gaseous HfCp2(OMe), name: bis(cyclopentadienyl)(methoxo)hafnium by binary-encounter-Bethe (BEB) theory on Hartree-Fock orbitals with an ωB97M-V threshold (remark: not checked against measurements; Hartree-Fock's electronic state may differ from DFT's) → peak total electron-impact ionization cross section 30.7 Å², electron energy at the peak of the ionization cross section 73 eV
gaseous Si(NH3), name: amminesilicon by binary-encounter-Bethe (BEB) theory on Hartree-Fock orbitals with an ωB97M-V threshold (remark: not checked against measurements) → peak total electron-impact ionization cross section 8.67 Å², electron energy at the peak of the ionization cross section 48 eV
gaseous CuCp(N2), name: (cyclopentadienyl)(dinitrogen)copper by binary-encounter-Bethe (BEB) theory on Hartree-Fock orbitals with an ωB97M-V threshold (remark: not checked against measurements; Hartree-Fock's electronic state may differ from DFT's) → peak total electron-impact ionization cross section 15.6 Å², electron energy at the peak of the ionization cross section 88 eV
gaseous InH(OEt), name: ethoxohydridoindium by binary-encounter-Bethe (BEB) theory on Hartree-Fock orbitals with an ωB97M-V threshold (remark: not checked against measurements) → peak total electron-impact ionization cross section 11.4 Å², electron energy at the peak of the ionization cross section 79 eV
gaseous Fe(PF3), name: (trifluorophosphine)iron by binary-encounter-Bethe (BEB) theory on Hartree-Fock orbitals with an ωB97M-V threshold (remark: not checked against measurements; Hartree-Fock's electronic state may differ from DFT's; a ground state's spin is unsure) → peak total electron-impact ionization cross section 8.99 Å², electron energy at the peak of the ionization cross section 94 eV
gaseous Si(OEt), name: ethoxosilicon by binary-encounter-Bethe (BEB) theory on Hartree-Fock orbitals with an ωB97M-V threshold (remark: not checked against measurements) → peak total electron-impact ionization cross section 10.4 Å², electron energy at the peak of the ionization cross section 69 eV
gaseous Se(tBu)Cl, name: (tert-butyl)chloroselenium by binary-encounter-Bethe (BEB) theory on Hartree-Fock orbitals with an ωB97M-V threshold (remark: not checked against measurements) → peak total electron-impact ionization cross section 17.6 Å², electron energy at the peak of the ionization cross section 70 eV
gaseous ZnH(OiPr), name: hydrido(isopropoxo)zinc by binary-encounter-Bethe (BEB) theory on Hartree-Fock orbitals with an ωB97M-V threshold (remark: not checked against measurements) → peak total electron-impact ionization cross section 12.9 Å², electron energy at the peak of the ionization cross section 82 eV
gaseous InMeCl, name: chloro(methyl)indium by binary-encounter-Bethe (BEB) theory on Hartree-Fock orbitals with an ωB97M-V threshold (remark: not checked against measurements) → peak total electron-impact ionization cross section 10.4 Å², electron energy at the peak of the ionization cross section 70 eV
gaseous disilazane by binary-encounter-Bethe (BEB) theory on Hartree-Fock orbitals with an ωB97M-V threshold → peak total electron-impact ionization cross section 10.4 Å²
gaseous Co(PF3)2, name: bis(trifluorophosphine)cobalt by binary-encounter-Bethe (BEB) theory on Hartree-Fock orbitals with an ωB97M-V threshold (remark: not checked against measurements; its ionization threshold is unsure; Hartree-Fock's electronic state may differ from DFT's) → peak total electron-impact ionization cross section 12.9 Å², electron energy at the peak of the ionization cross section 114 eV
gaseous TiOF2, name: difluorooxotitanium by binary-encounter-Bethe (BEB) theory on Hartree-Fock orbitals with an ωB97M-V threshold (remark: not checked against measurements; its ionization threshold is unsure; Hartree-Fock's electronic state may differ from DFT's) → peak total electron-impact ionization cross section 6.14 Å², electron energy at the peak of the ionization cross section 112 eV